tetragonal Pt<sub>2</sub>CoNi<sub>3</sub>Cu<sub>2</sub>Ru<sub>8</sub> (No. 107) by SevenNet-l3i5 (machine-learned potential) → energy relative to the composition-weighted average of PtNi<sub>2</sub>CuRu<sub>4</sub> and PtCo<sub>2</sub>CuRu<sub>4</sub> in their P4mm forms -0.086 meV/atom